According to HISS, vacant O site near the boundary between non-crystalline HfO2 and non-crystalline InGa3Zn2O8 (at a depth of 5.0 Å in amorphous InGa3Zn2O8 from interface 2, with 2 Ga and 1 In nearest neighbors) (remark: one site in one model; shallow levels aren't counted; a nearby site is lower; a lower state of another sort isn't counted; includes a wider rearrangement of the stack; a lower structure may be missing) has an only stable charge state within the gap of amorphous InGa3Zn2O8 of 2 e.